Formula, Space group, Method, Magnetization M [Bohr magnetons per atom]
GdAg3Te3, R-3, r²SCAN+rVV10, 0.00
La2Pd2Ga, Immm, r²SCAN, 0.00